First-principles data

| compound | space group | system | theory | remark | result |
|---|---|---|---|---|---|
| isolated Ag⁰–Pt⁰ atom pair | - | zero of energy at infinitely separated atoms, lowest electronic state obtained | scalar-relativistic r²SCAN | not checked against measurements | interaction energy (0.9 Å apart) 446.8 eV; interaction energy (1 Å apart) 278.3 eV |
| pristine Cu(100) | - | reaction HfCl4 → HfCl3* + Cl*, 1.01 nm² supercell | r²SCAN+rVV10 | - | Hf-Cl distance at the transition state (a bond that the reaction breaks) 3.28 Å; lower bound on the transition state's imaginary frequency 63 cm-1; zero-point correction to the transition-state energy (relative to the separated reactants) -0.01 eV |
| monoclinic HfO2 | P21/c | F on O's site next to N on O's site, charge -1, spin 1/2, on the O site with 4 Hf at a mean 2.20 Å and the O site with 3 Hf at a mean 2.08 Å, about C1 symmetry, nucleus: F with 3 Hf at 2.17 to 2.29 Å, part of the defect, 2.17 Å from the atom with the most spin | PBEsol on HSE06 geometries | in a test radical the isotropic part was over 25% off the all-electron value | isotropic ¹⁹F hyperfine coupling a 11.7 MHz; axial ¹⁹F hyperfine coupling b (A∥ = a + 2b) 6.06 MHz |
| gaseous TeCl2 | - | name: tellurium dichloride | ωB97M-V//ωB97X-D3(BJ) | - | change in the cation's energy on relaxing from the neutral's geometry -0.08 eV; change in the anion's energy on relaxing from the neutral's geometry -1.67 eV |